wurtzite aluminium nitride, nearest-neighbor N_i–Hf_Al pair, q = 0 | DFT (r2SCAN) (remark: such values missed their lab check) | N 1s E_B(defective) − E_B(pristine) in the initial-state picture for an atom 1.0 Å from the defect centre: 0.24 eV | N 1s E_B(defective) − E_B(pristine) in the initial-state picture for an atom 1.5 Å from the defect centre: 0.24 eV | N 1s E_B(defective) − E_B(pristine) in the initial-state picture for an atom 2.3 Å from the defect centre: -0.12 eV | N 1s E_B(defective) − E_B(pristine) in the initial-state picture for an atom 2.4 Å from the defect centre: 0.14 eV | N 1s E_B(defective) − E_B(pristine) in the initial-state picture for an atom 2.8 Å from the defect centre: -0.12 eV | initial-state N 1s core-level binding-energy shift relative to the perfect crystal (single atom 3.1 Å from the defect center, lower value of the 2 inequivalent sites at that distance): -0.38 eV